LAK on r2SCAN geometries gives an O atom (bonded to 1 In, 2 Ga and 1 Zn; 2.89 Å from the defect) at interstitial H (charge -1; as a hydroxyl; nearest metals Ga at 2.3 Å, Zn at 2.4 Å, In at 2.6 Å, Zn at 2.9 Å and In at 3.0 Å) in low-density amorphous InGaZnO4 (4.75 g/cm³) (remark: such values missed their lab check; a learned potential made the glass; metals trap two of the electrons, and in HSE06 such forms are almost never as stable as charge +1) a ¹⁷O quadrupolar coupling constant C_Q of 2.74 MHz.